DFT results

aragonite-type strontium carbonate was studied in r2SCAN+U ΔSCF, scaled to measurement, where its estimated energy of Ce³⁺'s lowest 4f-5d absorption equals 3.70 eV.
Within HSE06 hybrid DFT, zinc oxysulfate (Zn3O(SO4)2) [No. 11] is found to have a theoretical least direct gap of 5.62 eV.
Within r2SCAN meta-GGA, InSc2S [No. 166] is found to have a volume of 20.9 Å³/atom.
Within r2SCAN meta-GGA, Co4ZrHo [No. 216] is found to have a formation energy of -0.16 eV/atom.
Within PBE0, Ca3EuTi8F40 [Cm] is found to have a theoretical band gap of 1.59 eV.
Within r2SCAN+rVV10, the (111) surface of TiCu3 [Pm-3m] is found to have a work function of 4.40 eV.
ordered CdTe0.5Se0.5 [No. 115] (carriers: electrons) was studied in HSE06 with spin-orbit coupling where it matters, over all directions, where its mean electron effective mass equals 0.11 m_e.
Within r2SCAN meta-GGA, a (011)-oriented Al4CoMg surface [No. 63] is found to have a surface energy of 1.36 J/m2.